hexagonal SrCa2I6 (P-6, No. 174)
functional: DFT-LDA
remark: doubtful: the cell and its end members may not have kept one structure
energy of mixing from SrI2 and CaI2 in the P-62m structure: -3.644 meV/atom